DFT results

crystal & theory & remark & result \\
\hline
hexagonal Nb$_2$GaC(0001) on top of 6H SiC(0001)B & r2SCAN+rVV10 & - & shortest nearest-neighbor distance across the interface 2.38 angstrom; interfacial dipole shift -0.25 eV \\
crystalline ScY gate on a-Al$_2$O$_3$ & r²SCAN & a learned potential made the glass & work function Φ of the detached electrode 3.082 eV; unrelaxed W$_{sep}$ 4.849 J m⁻² \\
Mg(0001) on top of Ti$_5$Si$_3$(10$\bar{1}$0) & r2SCAN+rVV10 & - & ideal work of separation 1.94 J m⁻²; metal–substrate work of adhesion W$_a$ (not exceeding 2σ_metal) 1.33 J m⁻²; equilibrium wetting angle θ$_{eq}$ 0 deg; interfacial separation 2.17 angstrom \\
orthorhombic Ir$_3$Si$_4$(100) on top of trigonal La$_2$O$_3$(01$\bar{1}$1) & r2SCAN+rVV10 & - & shortest nearest-neighbor distance across the interface 1.65 angstrom; interfacial dipole shift 2.40 eV \\
Y/β-Ga$_2$O$_3$(100) & r2SCAN with HSE06 band edges & this method failed its lab check & n-type Schottky barrier 0.03 eV; p-type Schottky barrier 4.15 eV \\
PtGa$_2$/SiGe(110) & r2SCAN with HSE06 band edges & this method failed its lab check & n-type Schottky barrier 0.82 eV; p-type Schottky barrier 0.21 eV \\
P63/mmc Co(0001) on P63/mmc BN(0001) & r2SCAN+rVV10 with HSE06 band edges & this method failed a lab check: a barrier's change between two metals on one substrate & n-type Schottky barrier 2.41 eV; p-type Schottky barrier 3.11 eV \\
Zr$_3$Rh gate on a-ZrO$_2$ & r²SCAN & a learned potential made the glass; this method failed a lab check: effective work function on HfO₂ & effective work function 3.760 eV \\
Pd5In3 on Ge(110) & r2SCAN with HSE06 band edges & this method failed its lab check & n-type Schottky barrier 0.61 eV; p-type Schottky barrier 0.05 eV \\
AgMg(110) on top of Ti-terminated Ti$_3$SiC$_2$(0001) & r2SCAN+rVV10 & - & ideal work of separation 3.13 J m⁻²; metal–substrate work of adhesion W$_a$ (not exceeding 2σ_metal) 2.18 J m⁻²; equilibrium wetting angle θ$_{eq}$ 0 deg; interfacial separation 2.48 angstrom \\
Cu(111) on top of TiSi(001) & r2SCAN+rVV10 & - & interfacial separation 1.81 angstrom \\
monoclinic BiScO$_3$(010)/orthorhombic CaZrO$_3$(001) interface & r2SCAN+rVV10 with HSE06 band edges & - & band offset VBM(BiScO$_3$) − VBM(CaZrO$_3$) 0.32 eV; band offset CBM(BiScO$_3$) − CBM(CaZrO$_3$) -1.73 eV \\
C15 HfMo$_2$(100) on top of body-centered tetragonal In(110) & r2SCAN+rVV10 & - & ideal work of separation 3.36 J m⁻²; shortest nearest-neighbor distance across the interface 2.88 angstrom; ΔΦ (HfMo$_2$ relative to In) -0.32 eV \\
Ca$_{0.5}$Sr$_{0.5}$SnO$_3$/YScO$_3$ heterostructure, strained to SrTiO$_3$ (001) & a dielectric-dependent hybrid with spin–orbit coupling & this method failed a lab check: barrier for electrons & band offset CBM(YScO$_3$) − CBM(Sr$_{0.5}$Ca$_{0.5}$SnO$_3$) 2.738 eV \\
YB$_{12}$/BAs(001) & r2SCAN with HSE06 band edges & this method failed its lab check & n-type Schottky barrier 1.40 eV; p-type Schottky barrier 0.36 eV \\
β-Ga$_{1.75}$Al$_{0.25}$O$_3$/β-Ga$_2$O$_3$ heterostructure, strained to β-In$_{0.25}$Ga$_{1.75}$O$_3$ ($\bar{2}$01) & a dielectric-dependent hybrid with spin–orbit coupling & - & band offset CBM(β-Ga2O3) − CBM(β-Ga1.75Al0.25O3) -0.166 eV; calculated E$_g$(β-Ga1.75Al0.25O3) 4.966 eV; calculated E$_g$(β-Ga$_2$O$_3$) 4.803 eV \\
tetragonal Nb$_5$Ge$_3$(110) on top of zinc-blende ZnTe(110) & r2SCAN+rVV10 & this method failed a lab check: work of separation & ideal work of separation 1.83 J m⁻² \\
TiN(001) on LiYF4(112) (scheelite structure) & r2SCAN+rVV10 with HSE06 band edges & - & n-type Schottky barrier 2.75 eV \\
amorphous Zr0.9Al0.1O1.19N0.51 on GaN & r²SCAN & a learned potential made the glass & ρ (insulator) 5.181 g/cc; electronic contribution to the insulator's dielectric constant 5.346 \\
film of CsCl-type HoHg(110) on cubic ZnS(110) & r2SCAN+rVV10 with HSE06 band edges & this method failed a lab check: a barrier's change between two metals on one substrate; 4f levels left out & n-type Schottky barrier 0.95 eV; p-type Schottky barrier 2.45 eV \\
orthorhombic Sr$_2$PdO$_3$(101) on top of hexagonal WSe$_2$(0001) & r2SCAN+rVV10 & - & ideal work of separation 0.47 J m⁻²; shortest nearest-neighbor distance across the interface 3.07 angstrom; interfacial dipole shift -1.69 eV \\
Ge/Ge$_{0.3125}$Si$_{0.6875}$ heterostructure, strained to Ge (001) & HSE06 with spin–orbit coupling & - & band offset CBM(Si$_{0.6875}$Ge$_{0.3125}$) − CBM(Ge) -0.518 eV; band offset VBM(Ge) − VBM(Si$_{0.6875}$Ge$_{0.3125}$) 0.371 eV; calculated E$_g$(Ge) 0.716 eV; calculated E$_g$(Ge0.3125Si0.6875) 0.568 eV \\
tetragonal FePt(100) on top of hexagonal Sr(0001) & r2SCAN+rVV10 & - & ideal work of separation 3.33 J m⁻²; shortest nearest-neighbor distance across the interface 2.94 angstrom; ΔΦ (FePt relative to Sr) 1.75 eV \\
1T'-MoTe$_2$(001) on top of tetragonal CoSn$_2$(100) & r2SCAN+rVV10 & - & ideal work of separation 0.50 J m⁻²; shortest nearest-neighbor distance across the interface 2.92 angstrom; ΔΦ (MoTe$_2$ relative to CoSn$_2$) 0.36 eV \\